Crystal  Symmetry  Theory  Calculated energy gap [eV]
Pt<sub>4</sub>Cu  I4/mmm  DFT (LDA)  0.00